Task: estimate the r2SCAN on r2SCAN+rVV10 geometries result for a Cl atom (in Cl3Hf; bonded to Hf; Cl-Hf 2.33 Å; one of 2 alike) of the adsorbed product of the step HfCl4 → HfCl3* + Cl* on bare InAs(110) surface (coverage 0.64 per nm²) (remark: the product may have lower forms).
Answer: Bader charge of Cl (ground state) -0.62 e, Bader charge of Cl (with the core hole, counting its charge) 0.04 e and adsorbate's gain of Bader electrons with the core hole (which overstates the charge transfer) 0.30

Task: estimate the r2SCAN on r2SCAN+rVV10 geometries result for a Cl atom (bonded to Ti of the surface; one of 3 alike) of reacted GaCl3 (split into Ga (on Si) and 3 × Cl (on Ti)) on bare C54-TiSi2(001) (coverage 0.64 per nm²) (remark: the thin slab distorts; the surface is metastable, as it has a lower form; other products may be lower).
Answer: Bader charge of Cl (ground state) -0.67 e, Bader charge of Cl (with the core hole, counting its charge) -0.04 e, adsorbate's gain of Bader electrons with the core hole (which overstates the charge transfer) 0.48 and range of the initial-state Cl 2p3/2 shifts over the like atoms (highest less lowest) 0.08 eV

Task: estimate the r2SCAN on r2SCAN+rVV10 geometries result for a Cl atom (bonded to Hf; one of 4 alike) of intact adsorbed HfCl4 on β-Si₃N₄(0001) with 6.0 F and 6.0 NH per nm² (coverage 0.67 per nm²).
Answer: Bader charge of Cl (ground state) -0.58 e, Bader charge of Cl (with the core hole, counting its charge) 0.12 e, adsorbate's gain of Bader electrons with the core hole (which overstates the charge transfer) 0.05 and range of the initial-state Cl 2p3/2 shifts over the like atoms (highest less lowest) 0.25 eV

Q: What does r2SCAN on r2SCAN+rVV10 geometries give for a Cl atom (bonded to Si; accepting an H bond from O; one of 2 alike) of intact adsorbed SiCl4 on AlN(0001) with 0.75 ML OH and 0.25 ML H₂O together capping every top Al atom (coverage 1.00 per nm²) (remark: the slab has an unscreened polarization field; the surface is metastable, as it has a lower form; partly dissociated, with a bond stretched by over 18%; a bond of the surface opens)?
A: The Bader charge of Cl (ground state) is -0.73 e, the Bader charge of Cl (with the core hole, counting its charge) is 0.01 e and the adsorbate's gain of Bader electrons with the core hole (which overstates the charge transfer) is 0.14.

Q: What does r2SCAN on r2SCAN+rVV10 geometries give for a Cl atom (bonded to Si, and to Zr of the surface; one of 2 alike) of intact adsorbed SiCl4 on hydroxylated monoclinic ZrO2(-111), with 4.5 bridging OH per nm² (coverage 0.75 per nm²) (remark: partly dissociated, with a bond stretched by over 18%; a bond of the surface opens)?
A: The Bader charge of Cl (ground state) is -0.73 e, the Bader charge of Cl (with the core hole, counting its charge) is -0.02 e, the adsorbate's gain of Bader electrons with the core hole (which overstates the charge transfer) is 0.21 and the range of the initial-state Cl 2p3/2 shifts over the like atoms (highest less lowest) is 0.15 eV.

Task: estimate the r2SCAN result for substitutional Cl on the N site at the coherent (111) twin boundary with the mirror plane on the cation layer in HfN (hafnium nitride) (space group Fm-3m, cubic).
Answer: Bader charge of Cl (on the site nearest the fault plane) -1.07 e, distance from Cl to its nearest atom (on the site nearest the fault plane) 2.476 Å, Bader charge of Cl (far from the fault) -0.99 e, distance from Cl to its nearest atom (far from the fault) 2.522 Å and relaxation volume (far from the fault) 11.6 Å³

Task: estimate the r2SCAN on r2SCAN+rVV10 geometries result for a Cl atom (bonded to 3 Co of the surface; one of 2 alike) of the adsorbed product of the step SiH2Cl* → SiH2* + Cl* (earlier: SiH2Cl2 dissociates at its bond to Cl) on pristine Co(0001) (coverage 1.19 per nm²) (remark: the product may have lower forms).
Answer: Bader charge of Cl (ground state) -0.55 e, Bader charge of Cl (with the core hole, counting its charge) -0.05 e and adsorbate's gain of Bader electrons with the core hole (which overstates the charge transfer) 0.59